First-principles data

Task: estimate the r2SCAN ΔSCF on r2SCAN+rVV10 geometries result for a surface F atom (bonded to Si, and to Al of the adsorbate; level with the adsorbate-free surface's top heavy atom) beside reacted AlCl3 (split into AlCl2F (with F from the slab, on F) and Cl (on Si)) on dimerized Si(100) (2×1) with a monolayer of F, one on each dimer atom (coverage 0.85 per nm²) (remark: its lab check passed, but had no case like this; other products may be lower).
Answer: core-level F 1s binding energy (from the vacuum level of the adsorbate-free surface, calibrated to one measured line) 693.22 eV

Q: What does PBEsol ΔSCF on r2SCAN+rVV10 geometries give for an F atom (in C2HF3O2; bonded to C; one of 3 alike) of reacted CF3COOH (turned into C3H4F3O2 (with CH3 from the slab, on Si)) on trimethylsilylated α-cristobalite SiO2(101) (2.4 OSiMe3/nm², 2.4 OH/nm²) (coverage 0.61 per nm²) (remark: its lab check passed, but had no case like this; one of several forms of this termination; other products may be lower)?
A: The core-level F 1s binding energy (from the vacuum level of the adsorbate-free surface, calibrated to one measured line) is 692.97 eV.

Task: estimate the r2SCAN ΔSCF on r2SCAN+rVV10 geometries result for an F atom (bonded to W, and to Hf of the surface) of intact adsorbed WF6 on amorphous HfO2 with 6.7 OH groups/nm² (coverage 0.84 per nm²) (remark: its lab check passed, but had no case like this; one small patch, and a learned potential made the glass; partly dissociated, with a bond stretched by over 18%; a bond of the surface opens).
Answer: core-level F 1s binding energy (from the vacuum level of the adsorbate-free surface, calibrated to one measured line) 689.38 eV

Q: What does HSE06 ΔSCF on r2SCAN+rVV10 geometries give for an F atom (bonded to C; F-C 1.39 Å) of intact adsorbed hexafluorobutadiene on bare a-InGaZnO4 surface (coverage 0.86 per nm²) (remark: its lab check passed, but had no case like this; one small patch, and a learned potential made the glass; a bond of the surface opens)?
A: The core-level F 1s binding energy (from the vacuum level of the adsorbate-free surface, calibrated to one measured line) is 691.46 eV.

Task: estimate the PBEsol ΔSCF on r2SCAN+rVV10 geometries result for an F atom (in C5HF6O2; bonded to C; one of 6 alike) of reacted hexafluoroacetylacetone (enol) (split into C5HF6O2 (on Al) and H (on O)) on bare α-Al2O3(0001) (coverage 0.73 per nm²) (remark: its lab check passed, but had no case like this; other products may be lower).
Answer: core-level F 1s binding energy (from the vacuum level of the adsorbate-free surface, calibrated to one measured line) 693.72 eV

Q: What does HSE06 ΔSCF on r2SCAN+rVV10 geometries give for an F atom (bonded to Ti; accepting an H bond from N; one of 2 alike) of intact adsorbed TiF4 on (0001) face of beta-Si3N4 bearing 6.0 NH2 and 6.0 NH species per square nanometre (coverage 0.67 per nm²) (remark: its lab check passed, but had no case like this)?
A: The core-level F 1s binding energy (from the vacuum level of the adsorbate-free surface, calibrated to one measured line) is 689.26 eV.

Q: What does RPBE ΔSCF on r2SCAN+rVV10 geometries give for an F atom (in F3Si; bonded to Si; one of 3 alike) of reacted SiF4 (split into F3Si (on Si) and F (on Si)) on bare NiSi(010), in the setting Pnma, whose b is the shortest axis (coverage 0.89 per nm²) (remark: its lab check passed, but had no case like this; the thin slab distorts; the surface is metastable, as it has a lower form; other products may be lower)?
A: The core-level F 1s binding energy (from the Fermi level, calibrated to one measured line) is 685.97 eV.

Task: estimate the PBEsol ΔSCF on r2SCAN+rVV10 geometries result for an F atom (in ClF; bonded to Cl) of reacted ClF3 (split into ClF2 (on Ru) and F (on Ru)) on ruthenium (0001) bearing a complete H adlayer in the fcc positions (coverage 0.99 per nm²) (remark: its lab check passed, but had no case like this; other products may be lower).
Answer: core-level F 1s binding energy (from the Fermi level, calibrated to one measured line) 683.29 eV

Q: What does PBEsol ΔSCF on r2SCAN+rVV10 geometries give for an F atom (bonded to W of the surface; one of 2 alike) of reacted SF6 (split into FS (on W) and 5 × F (on W)) on pristine W(110) (coverage 0.88 per nm²) (remark: its lab check passed, but had no case like this; other products may be lower)?
A: The core-level F 1s binding energy (from the Fermi level, calibrated to one measured line) is 683.65 eV.

Q: What does RPBE ΔSCF on r2SCAN+rVV10 geometries give for an F atom (bonded to Ti of the surface) of reacted hexafluorobutadiene (split into C4F5 (on Ti) and F (on Ti)) on pristine TiN(100) (coverage 0.86 per nm²) (remark: its lab check passed, but had no case like this; other products may be lower)?
A: The core-level F 1s binding energy (from the Fermi level, calibrated to one measured line) is 683.83 eV.

Task: estimate the RPBE ΔSCF on r2SCAN+rVV10 geometries result for an F atom (bonded to W, and to Mo of the surface; one of 2 alike) of intact adsorbed WF6 on p(2×1)-O/Mo(110) (0.5 ML, threefold hollow) (coverage 0.89 per nm²) (remark: its lab check passed, but had no case like this).
Answer: core-level F 1s binding energy (from the Fermi level, calibrated to one measured line) 684.31 eV

Task: estimate the PBEsol ΔSCF on r2SCAN+rVV10 geometries result for an F atom (bonded to Si of the surface; F-surface Si 1.62 Å; one of 2 alike) of reacted ClF3 (split into Cl (on Si) and 3 × F (on Si)) on Si0.5Ge0.5(100)-(2×1):H with one H per dimer atom (coverage 0.82 per nm²) (remark: one random arrangement of the alloy; other products may be lower).
Answer: core-level F 1s binding energy (from the vacuum level of the adsorbate-free surface, calibrated to one measured line) 690.12 eV

Task: estimate the r2SCAN ΔSCF on r2SCAN+rVV10 geometries result for an F atom (bonded to Al of the surface) of reacted hexafluorobutadiene (split into 2 × F (on Al) and C4F4 (on Al and Ni)) on pristine NiAl(110) (coverage 1.08 per nm²) (remark: its lab check passed, but had no case like this; other products may be lower).
Answer: core-level F 1s binding energy (from the Fermi level, calibrated to one measured line) 683.28 eV

Q: What does PBEsol ΔSCF on r2SCAN+rVV10 geometries give for an F atom (bonded to Ta of the surface; one of 2 alike) of reacted F2 (split into 2 × F (on Ta)) on bare cubic TaN(100), distorted (coverage 0.65 per nm²) (remark: its lab check passed, but had no case like this; the thin slab distorts; the surface is metastable, as it has a lower form; the slab is probably too thin, so it may be 0.4 eV off; other products may be lower)?
A: The core-level F 1s binding energy (from the Fermi level, calibrated to one measured line) is 684.19 eV.